DFT results

Formula  Symmetry  System  Functional  Remark  Result
ScHfAg  Pnma  (001) surface, 18.1 Å film  r2SCAN+SOC  -  electronic DOS in a window of about ±0.2 eV centered on the Fermi energy 1.385 states/eV per atom
ordered Mg0.5Cd0.5Pt2Ga  Cmmm, No. 65  -  HSE06  -  calculated band gap Eg 0.00 eV
tantalum molybdenum nitride Ta2MoN3  P-6m2, No. 187  -  LDA  -  electronic DOS in a window of about ±0.4 eV centered on the Fermi energy 0.346 states/eV per atom
cadmium mercury telluride Cd5Hg2Te7  Cm, No. 8  neutral Hg vacancy (site 1 of 2), 42-atom cell  r²SCAN  doubtful  calculated largest spacing between adjacent energy levels near the Fermi level 0.428 eV